Computed values

## H/Si(111) at 1 ML on top Si sites with 5.2 H atoms per nm² swapped for Br, one impact of a neutral 25 eV Ar atom, incident along the normal, aimed at a point 0.1 Å from the highest Si atom, on a line that passes 0.11 Å from H 1.5 Å above the top and 0.10 Å from Si at the top, slab at 0 K, at the moment of the greatest force on the projectile
r²SCAN results
remark: not checked against measurements; one trajectory, not a mean
potential energy U, with U = 0 for the slab at rest and the projectile infinitely far away: 7.28 eV

## SiO₂(101) (α-cristobalite), 4.9 nm⁻² single silanols + 4.9 nm⁻² added HCl, one impact of a neutral 25 eV Ar atom, incident along the normal, on a line that passes 1.69 Å from H 0.7 Å above the top and 1.79 Å from O at the top, slab at 0 K, at the moment of the greatest force on the projectile
r²SCAN results
remark: not checked against measurements; one trajectory, not a mean
potential energy U, with U = 0 for the slab at rest and the projectile infinitely far away: 14.03 eV

## NH₂- and NH-terminated a-Si₃N₄ (rearranged structure), one impact of a neutral 25 eV Ne atom, incident along the normal, on a line that passes 1.12 Å from N 4.2 Å below the top and 0.41 Å from Si 5.2 Å below the top, slab at 0 K, at the moment of the greatest force on the projectile
r²SCAN+rVV10 on r²SCAN geometries results
remark: not checked against measurements; one trajectory, not a mean; a learned potential made the glass
potential energy U, with U = 0 for the slab at rest and the projectile infinitely far away: 9.85 eV

## AlN(0001) with NH₂ on three in four of the top Al atoms and NH₃ on the rest, one impact of a neutral 50 eV Ar atom, incident along the normal, on a line that passes 0.88 Å from H 0.5 Å above the top and 0.77 Å from H 0.3 Å above the top, slab at 0 K, at the moment of the greatest force on the projectile
RPBE on r²SCAN geometries results
remark: not checked against measurements; one trajectory, not a mean
potential energy U, with U = 0 for the slab at rest and the projectile infinitely far away: 13.76 eV

## bare Mo(110), one impact of a neutral 5 eV F atom, incident along the normal, on a line that passes 0.87 Å from Mo at the top and 0.84 Å from Mo 2.1 Å below the top, slab at 0 K, at the moment of the greatest force on the projectile
r²SCAN+rVV10 on r²SCAN geometries results
remark: not checked against measurements; one trajectory, not a mean
potential energy U, with U = 0 for the slab at rest and the projectile infinitely far away: 1.60 eV